Simulation summary

Calculations on an inhibitor layer of CF3COOH (bound by CF3COOH → C2O2F3* + ½ H2) on clean TiN(100) (1.78 nm² cell) with r²SCAN+rVV10 (remark: this method missed its lab check on layers' densities and losses) yield a maximum coverage before sites run out or added molecules gain over 2.0 eV less than the first of 5.6 molecules per nm².
Calculations on an inhibitor layer of butanethiol (bound by BuSH → C4H9S* + ½ H2) on bare Ru(0001) surface (1.57 nm² cell) with optB88-vdW//r²SCAN+rVV10 (remark: r2SCAN+rVV10 missed its lab check on layers' densities and losses) yield a maximum coverage before sites run out or added molecules gain over 2.0 eV less than the first of 5.7 molecules per nm².
Calculations on an inhibitor layer of imidazole (bound by imidazole → C3H3N2* + ½ H2) on bare Mo(110) surface (1.54 nm² cell) with optB88-vdW//r²SCAN+rVV10 (remark: r2SCAN+rVV10 missed its lab check on layers' densities and losses) yield a maximum coverage before sites run out or added molecules gain over 2.0 eV less than the first of 5.9 molecules per nm².
Calculations on an inhibitor layer of pyridine (bound by pyridine → pyridine*) on amorphous SiO2 with 4.1 OH per nm² (1.45 nm² cell) with ωB97M-V//r²SCAN+rVV10 (remark: r2SCAN+rVV10 missed its lab check on layers' densities and losses; one more molecule would fit; one patch of a glass that a learned potential made; the slab has a lower form; this layer may not form) yield a maximum coverage before sites run out or added molecules gain over 0.5 eV less than the first of 2.8 molecules per nm².
Calculations on an inhibitor layer of ethanol (bound by EtOH + OH* → C2H5O* + H2O) on hydroxylated monoclinic ZrO2(-111), with 4.5 bridging OH per nm² (1.33 nm² cell) with r²SCAN+rVV10 (remark: this method missed its lab check on layers' densities and losses) yield a maximum coverage before sites run out or added molecules gain over 0.8 eV less than the first of 4.5 molecules per nm².
With RPBE//r²SCAN+rVV10, we obtain for an inhibitor layer of methanethiol (bound by MeSH → CH3S* + ½ H2) on bare Cu(111) surface (1.48 nm² cell) (remark: r2SCAN+rVV10 missed its lab check on layers' densities and losses) a maximum coverage before sites run out or added molecules gain over 0.9 eV less than the first of 6.1 molecules per nm².
Calculations on an inhibitor layer of butanal (bound by butanal → C4H8O*, opening a bond of the surface) on a-Si3N4 surface bearing 4.3 NH2 groups and 4.3 NH groups per nm² (1.16 nm² cell) with optB88-vdW//r²SCAN+rVV10 (remark: r2SCAN+rVV10 missed its lab check on layers' densities and losses; one more molecule would fit; one patch of a glass that a learned potential made; the slab has a lower form; this layer may not form) yield a maximum coverage before sites run out or added molecules gain over 0.5 eV less than the first of 1.7 molecules per nm².
With RPBE//r²SCAN+rVV10, we obtain for an inhibitor layer of isopropanol (bound by iPrOH → C3H7O* + ½ H2) on bare W(110) (1.48 nm² cell) (remark: r2SCAN+rVV10 missed its lab check on layers' densities and losses) a maximum coverage before sites run out or added molecules gain over 1.3 eV less than the first of 3.4 molecules per nm².
Calculations on an inhibitor layer of (dimethylamino)trimethylsilane (bound by SiMe3(NMe2) + H* → SiC3H9* + C2H7N) on amorphous MoO3 with 4.1 × 10¹⁴ OH/cm² (model of Mo native oxide) (1.46 nm² cell) with rev-vdW-DF2//r²SCAN+rVV10 (remark: r2SCAN+rVV10 missed its lab check on layers' densities and losses; one patch of a glass that a learned potential made) yield a maximum coverage before sites run out or added molecules gain over 0.6 eV less than the first of 2.7 molecules per nm².
Calculations on an inhibitor layer of isopropanol (bound by iPrOH + OH* → C3H7O* + H2O) on OH-terminated amorphous Al2O3 (7.2 OH nm⁻²) (1.11 nm² cell) with r²SCAN+rVV10 (remark: this method missed its lab check on layers' densities and losses; one patch of a glass that a learned potential made; the slab has a lower form) yield a maximum coverage before sites run out or added molecules gain over 0.6 eV less than the first of 3.6 molecules per nm².
With optB88-vdW//r²SCAN+rVV10, we obtain for an inhibitor layer of aniline (bound by aniline + OH* → C6H6N* + H2O) on OH-terminated amorphous InGaZnO4 (6.9 OH nm⁻²) (1.16 nm² cell) (remark: r2SCAN+rVV10 missed its lab check on layers' densities and losses; one patch of a glass that a learned potential made; sensitive to the site; the slab has a lower form) a maximum coverage before sites run out or added molecules gain over 0.7 eV less than the first of 4.3 molecules per nm².
With rev-vdW-DF2//r²SCAN+rVV10, we obtain for an inhibitor layer of (dimethylamino)trimethylsilane (bound by SiMe3(NMe2) → SiC5H14N* + ½ H2) on bare NiSi(010), in the setting Pnma, whose b is the shortest axis (1.13 nm² cell) (remark: r2SCAN+rVV10 missed its lab check on layers' densities and losses; another form might fill its gaps; the full layer is bonded otherwise than a lone molecule; the slab has a lower form) a maximum coverage before sites run out or added molecules gain over 0.5 eV less than the first of 0.9 molecules per nm².
With rev-vdW-DF2//r²SCAN+rVV10, we obtain for an inhibitor layer of acetylacetone (enol) (bound by Hacac → C5H7O2* + ½ H2) on bare Co(0001) surface (1.47 nm² cell) (remark: r2SCAN+rVV10 missed its lab check on layers' densities and losses) a maximum coverage before sites run out or added molecules gain over 0.9 eV less than the first of 2.7 molecules per nm².
With HSE06-D3(BJ)//r²SCAN+rVV10, we obtain for an inhibitor layer of butanal (bound by butanal → C4H8O*) on Cu2O(100) with 5.6 bridging OH/nm² (model of native copper oxide) (1.43 nm² cell) (remark: r2SCAN+rVV10 missed its lab check on layers' densities and losses; sensitive to the site; this layer may not form) a maximum coverage before sites run out or added molecules gain over 0.5 eV less than the first of 5.6 molecules per nm².
Calculations on an inhibitor layer of methanethiol (bound by MeSH + OH* → CH3S* + H2O) on OH-terminated amorphous HfO2 (6.7 OH nm⁻²) (1.19 nm² cell) with HSE06-D3(BJ)//r²SCAN+rVV10 (remark: r2SCAN+rVV10 missed its lab check on layers' densities and losses; one patch of a glass that a learned potential made) yield a maximum coverage before sites run out or added molecules gain over 0.5 eV less than the first of 3.3 molecules per nm².
Calculations on an inhibitor layer of 3-hexyne (bound by hexyne → C6H9* + ½ H2) on bare Pt(111) surface (1.67 nm² cell) with rev-vdW-DF2//r²SCAN+rVV10 (remark: r2SCAN+rVV10 missed its lab check on layers' densities and losses) yield a maximum coverage before sites run out or added molecules gain over 2.0 eV less than the first of 3.0 molecules per nm².